Simulation summary

Crystal	Symmetry	Theory	Remark	E_f [eV atom⁻¹]	measured
ordered MgS0.5Se0.25Te0.25	P4mm	PET-MAD-S 1.6 (machine-learned potential)	-	-1.41	-
Ru4C2SSe	P-6m2	MACE-MPA-0 (machine-learned potential)	-	0.25	-
aluminum niobate	F-43m	r²SCAN	-	-3.04	-
Sc2SnP	Cmcm	HSE	-	-1.13	-
BaSrWMoO8	I-4	BEEF-vdW	-	-2.71	-
SnZnS2	C2	PBEsol+SOC	doubtful: it includes the strain energy of another functional's geometry	-0.53	-
SrCa2As2P	Amm2	HSE	-	-1.19	-
ordered CuAlSe1.5Te0.5	C2	GGA-PBEsol	-	-0.51	-
ScNbRh4	F-43m	optPBE-vdW	-	-0.40	-
Sc2Cu3In2	R-3m	MACE-MPA-0 (machine-learned potential)	-	-0.19	-
Au2AgCoIn2	P-4m2	HSE	not the ground state	-0.05	-
ZnV2Te4	C2/m	GGA-PBEsol	-	-0.25	-
TiRhPdAg	Pmmm	GGA-PBEsol	-	-0.44	-
ordered Sn0.125Ge0.875	Pmm2	GGA-PBEsol	-	0.02	-
Ca2FeCo3Si4	C222	rVV10	-	-0.55	-
chalcopyrite ZnGeAs2	I-42d	HSE	-	-0.24	formation enthalpy -73.2 kJ/mol, or -0.19 eV/atom